Simulation summary

formula  symmetry  theory  result
Bi1 F7 Fr3  No. 8  r2SCAN meta-GGA  electron effective mass along a 2.7 m_0; electron effective mass me* along the b direction 8.9 m_0
Bi1 F7 K3  No. 8  r2SCAN meta-GGA  electron effective mass along a direction 8° from [100] 16 m_0; effective mass of electrons at an angle of 8° to the normal of the ab plane 30 m_0